First-principles data

We ran rev-vdW-DF2//r²SCAN+rVV10 on the reaction N-H* + Ru(tmm)(CO)3 → N-Ru(CO)3(tmm·H)* (Ru(tmm)(CO)3 = tricarbonyl(trimethylenemethane)ruthenium) at a full inhibitor layer of acetylacetone (enol) (bound by Hacac + NH2* → C5H7O2* + NH3; 3.4 per nm²), less one molecule per cell, on a-Si3N4 with 4.3 NH2/nm² and 4.3 NH/nm² (1.16 nm² cell) (remark: not checked against measurements; its edge-sharing tetrahedra may be unusually reactive; one patch of a glass that a learned potential made; the slab has a lower form) and found that its ΔETS (vs. separated reactants) is 2.22 eV, its activation energy from the adsorbed state is 2.80 eV and its inhibitor-induced shift in transition-state energy (inhibited minus uninhibited surface, each at its best site) is 1.83 eV.

When the reaction [C6H17N2Si]* + Ru(C6H6)(chd) → [C6H17N2Si]Ru(C6H6)* + chd (Ru(C6H6)(chd) = (benzene)(1,3-cyclohexadiene)ruthenium) at a full inhibitor layer of bis(dimethylamino)dimethylsilane (bound by SiMe2(NMe2)2 → SiC6H17N2* + ½ H2; 1.9 per nm²) on bare Ru(0001) (1.57 nm² cell) is calculated with optB88-vdW//r²SCAN+rVV10 (remark: not checked against measurements; from a constrained structure, not a true saddle; the true top may be higher), the ΔETS (vs. separated reactants) is 2.00 eV and the activation energy from the adsorbed state is 2.90 eV.

When the reaction [C4H10O2Si]H* + Hf(NMe2)4 → [C4H10O2Si]Hf(NMe2)3* + HNMe2 (Hf(NMe2)4 = tetrakis(dimethylamido)hafnium) at a full inhibitor layer of butyltrihydroxysilane (bound by Si(nBu)(OH)3 + H* → SiC4H11O2* + H2O; 2.8 per nm²), less one molecule per cell, on amorphous SiO2 with 4.1×10¹⁴ OH/cm² (1.45 nm² cell) is calculated with rev-vdW-DF2//r²SCAN+rVV10 (remark: not checked against measurements; from a constrained structure, not a true saddle; one patch of a glass that a learned potential made; the slab has a lower form), the ΔETS (vs. separated reactants) is -0.92 eV and the activation energy from the adsorbed state is 0.01 eV.

We ran r²SCAN+rVV10 on the reaction Mo(MeCp)(CO)2(NO) → O* + C8H7MoNO2* (Mo(MeCp)(CO)2(NO) = dicarbonyl(methylcyclopentadienyl)(nitrosyl)molybdenum) at a full inhibitor layer of acetylacetone (enol) (bound by Hacac → C5H7O2* + ½ H2; 3.3 per nm²), less one molecule per cell, on bare (110) face of molybdenum (1.54 nm² cell) (remark: not checked against measurements; a spectator ligand has slipped on or left its metal; from a constrained structure, not a true saddle) and found that its ΔETS (vs. separated reactants) is -0.94 eV and its inhibitor-induced shift in transition-state energy (inhibited minus uninhibited surface, each at its best site) is 5.84 eV.

We ran r²SCAN on r²SCAN+rVV10 geometries on the reaction Si-H + H2O → Si-OH + H2 of one molecule with one Si-H bond in amorphous hydrogenated silicon carbonitride (a-SiCN:H) containing 21 at.% hydrogen (Si46N32C26H28 model) (at one 1.49 Å bond picked for a low transition state and for a low product, with the attacked Si bonded to 1 H and 3 N, and the leaving H to 1 Si) (remark: barely checked against measurements; the glass is a bond-switching model; this glass's gap and easiest reactions may be those of defects; probably about 0.2 eV too low, to judge by coupled cluster on molecules) and found that its transition-state energy relative to the gas-phase molecule and pristine glass is 0.98 eV and its reaction barrier measured from the molecule's most stable state beside the bond is 1.47 eV.

We ran optB88-vdW//r²SCAN+rVV10 on the reaction [C5H7O2]* + HfCp2Me2 → Me* + [C5H7O2]Hf(C5H5)2Me* (HfCp2Me2 = bis(cyclopentadienyl)dimethylhafnium) at a full inhibitor layer of acetylacetone (enol) (bound by Hacac + OH* → C5H7O2* + H2O; 3.3 per nm²), less one molecule per cell, on amorphous HfO2 with 6.7×10¹⁴ OH/cm² (1.19 nm² cell) (remark: not checked against measurements; an unconfirmed saddle; one patch of a glass that a learned potential made) and found that its ΔETS (vs. separated reactants) is 0.62 eV and its activation energy from the adsorbed state is 1.42 eV.

When the reaction HfCl4 → HfCl3* + Cl* at a full inhibitor layer of HCOOH (bound by HCOOH → CHO2* + ½ H2; 7.4 per nm²), less one molecule per cell, on bare W(110) (1.48 nm² cell) is calculated with rev-vdW-DF2//r²SCAN+rVV10 (remark: not checked against measurements), the ΔETS (vs. separated reactants) is -0.52 eV, the activation energy from the adsorbed state is 1.04 eV, the inhibitor-induced shift in transition-state energy (inhibited minus uninhibited surface, each at its best site) is 2.10 eV and the ΔE_rxn (separated reactants → adsorbed products) is -0.58 eV.

When the reaction O-H* + hexyne → O-(hexyne·H)* (hexyne = 3-hexyne) on amorphous Al2O3 with 7.2×10¹⁴ OH/cm² (1.11 nm² cell) is calculated with rev-vdW-DF2//r²SCAN+rVV10 (remark: r2SCAN+rVV10 missed its lab check on barriers; a lower path may exist; one patch of a glass that a learned potential made; the slab has a lower form), the ΔETS (vs. separated reactants) is 0.90 eV.

We ran optB88-vdW//r²SCAN+rVV10 on the reaction O-H* + MoO2Cl2 → O-MoOCl2(OH)* on amorphous Ta2O5 with 4.7×10¹⁴ OH/cm² (1.27 nm² cell) (remark: r2SCAN+rVV10 missed its lab check on barriers; a lower path may exist; a proton moves first, over the path's highest saddle; one patch of a glass that a learned potential made; other bonds change too; the slab has a lower form) and found that its transition-state energy (relative to the separated reactants, after a proton's move) is -1.54 eV.

We ran optB88-vdW//r²SCAN+rVV10 on the reaction Ru(cymene)(chd) → Ru(cymene)* + chd (Ru(cymene)(chd) = (1,3-cyclohexadiene)(p-cymene)ruthenium) on amorphous WO3 with an OH density of 4.1 nm⁻², as a model of native W oxide (1.46 nm² cell) (remark: r2SCAN+rVV10 missed its lab check on barriers; a lower path may exist; from a constrained structure, not a true saddle; one patch of a glass that a learned potential made) and found that its ΔETS (vs. separated reactants) is 0.35 eV.

We ran r²SCAN+rVV10 on the reaction O-H* + HfCp2Cl2 → O-Hf(C5H5)Cl2* + CpH (HfCp2Cl2 = dichlorobis(cyclopentadienyl)hafnium) on hydroxylated monoclinic ZrO2(-111) facet bearing 4.5 bridging OH groups per square nanometer (1.33 nm² cell) (remark: this method missed its lab check on barriers; a higher saddle may lie on the way; a lower path may exist; other bonds change too) and found that its ΔETS (vs. separated reactants) is -0.46 eV and its largest barrier from a minimum on the path itself is 1.41 eV.

When the reaction HfCp(NMe2)3 → C11H22HfN3* + H* (by C-H scission; HfCp(NMe2)3 = (cyclopentadienyl)tris(dimethylamido)hafnium) at a full inhibitor layer of hexafluoroacetylacetone (enol) (bound by Hhfac → C5HO2F6* + ½ H2; 2.7 per nm²) on bare (111) face of copper (1.48 nm² cell) is calculated with r²SCAN+rVV10 (remark: not checked against measurements; an unconfirmed saddle; the inhibitors move aside, over an unknown barrier), the ΔETS (vs. separated reactants) is 0.61 eV, the activation energy from the adsorbed state is 1.29 eV and the inhibitor-induced shift in transition-state energy (inhibited minus uninhibited surface, each at its best site) is 1.25 eV.

We ran r²SCAN+rVV10 on the reaction O-[C4H12NSi]* + Ru(EtCp)2 → O-Ru(EtCp)* + [C4H12NSi]EtCp* (Ru(EtCp)2 = bis(ethylcyclopentadienyl)ruthenium) at a full inhibitor layer of bis(dimethylamino)dimethylsilane (bound by SiMe2(NMe2)2 + H* → SiC4H12N* + C2H7N; 2.0 per nm²) on amorphous TiO2 with 4.1 OH per nm² (1.46 nm² cell) (remark: not checked against measurements; one patch of a glass that a learned potential made) and found that its ΔETS (vs. separated reactants) is 2.63 eV, its activation energy from the adsorbed state is 3.45 eV and its ΔE_rxn (separated reactants → adsorbed products) is 1.73 eV.

When the reaction [C2H3O2]* + Ru(chd)(CO)3 → [C2H3O2]Ru(chd)(CO)2* + CO (Ru(chd)(CO)3 = tricarbonyl(1,3-cyclohexadiene)ruthenium) at a full inhibitor layer of acetic acid (bound by AcOH → C2H3O2* + ½ H2; 5.6 per nm²) on clean TiN (100) facet (1.78 nm² cell) is calculated with r²SCAN+rVV10 (remark: not checked against measurements; from a constrained structure, not a true saddle), the ΔETS (vs. separated reactants) is 3.66 eV.

We ran r²SCAN+rVV10 on the reaction Si-O + HCl → Si-Cl + H-O of one molecule with one Si-O bond in amorphous phosphosilicate with a 1:8 phosphorus-to-silicon atom ratio (represented by Si32P4O74) (at one 1.63 Å bond picked for a low transition state, with the attacked Si bonded to 4 O, and the leaving O to 2 Si at an angle of 137° to the bond) (remark: barely checked against measurements; the glass is a bond-switching model; probably about 0.2 eV too low, to judge by coupled cluster on molecules; the highest of 2 saddles) and found that its transition-state energy relative to the gas-phase molecule and pristine glass is 0.68 eV and its reaction barrier measured from the molecule's most stable state beside the bond is 1.12 eV.

We ran rev-vdW-DF2 on r²SCAN+rVV10 geometries on the reaction Si-Si + HCl → Si-Cl + H-Si of one molecule with one Si-Si bond in hydrogenated amorphous silicon carbide (a-SiC:H, 42 at.% H, Si40C44H60 cell) (at one 2.39 Å bond picked as typical, with the attacked Si bonded to 2 C and 2 Si, and the leaving Si to 1 H, 2 C and 1 Si at angles of 98°, 116° and 116° to the bond) (remark: barely checked against measurements; the glass is a bond-switching model; probably about 0.2 eV too low, to judge by coupled cluster on molecules) and found that its transition-state energy relative to the gas-phase molecule and pristine glass is 1.24 eV and its reaction barrier measured from the molecule's most stable state beside the bond is 0.94 eV.